First-principles data

CuGaSiSe₄ [Aem2] by DFT (PBEsol) => relative energy vs. I4̄ ordering 37.78 meV per atom
SiGeS₄ [P1] by PBEsol+D3 (remark: doubtful: it includes the strain energy of another functional's geometry) => relative energy vs. I4̄ ordering 3.399 meV per atom
Cu₂ZnSnS₄ [Fmm2] by PET-MAD-S 1.6 (machine-learned potential) => relative energy vs. I4̄ ordering -0.034 meV per atom
CuAgAl₂Te₄ [Aem2] by DFT (PBEsol) => relative energy vs. I4̄ ordering 35.46 meV per atom